DFT results

PET-OMat-S (machine-learned potential) gives HfCoSi (space group F-43m) a lowest Γ-point phonon frequency excluding acoustic modes (imaginary reported as negative) of 200.0 cm^-1.
DFT-PBEsol predicts that Li₂Cr₃TeO₈ (space group R-3m) has a computed gap between the highest occupied and lowest unoccupied levels of 0.066 eV.
DFT-PBEsol predicts that ullmannite NiSbS(001) surface (film 8.8 angstroms in thickness) has a vacuum work function of 4.60 eV.
DFT-PBEsol predicts that Zn₂AsBr (space group P2) has an average distance d_avg from As to the 4 nearest atoms of 2.407 Å.